(V_O + N) complex near the SiO2/4H-SiC interface, polar faces, 0.9 Å inside the amorphous SiO2 layer from interface 1, which it forms with the Si face ((0001)) of 4H-SiC
functional: DFT-HSE06
remark: one site in one model; shallow levels aren't counted
thermodynamically stable charge state with EF at the 4H-SiC valence band maximum: 0.00 e
q(EF = EC), 4H-SiC: -1 e